DFT results

crystal & theory & remark & relative energy of substitutional Mo, referenced to the most stable Mo state there [eV] & E(Mo_Ir + V_Ir pair) − E(most stable Mo state there) [eV] \\
\hline
diffusion of Mo within the plane of the Σ3 (111)/[1$\bar{1}$0] symmetric tilt GB of FCC Ir & RPBE & the same calculation in r2SCAN missed its lab check & 0.00 & 1.12 \\